First-principles data

r2SCAN gives Li2HfO3 (lithium hafnate) (C2/m, no. 12) a capacity for Li of the first step of oxidation of 223 mAh/g and a capacity for Li of the first step of reduction of 61 mAh/g.